When the elementary step CH3CHCH2N(CH3)CH3* + * → CH3CHCH2* + N(CH3)2* on Al-terminated Ni2Al3(10-11) is calculated with optB88-vdW//rev-vdW-DF2 (remark: the same calculation in rev-vdW-DF2 missed its lab check), the activation barrier relative to the adsorbed reactant is 1.13 eV.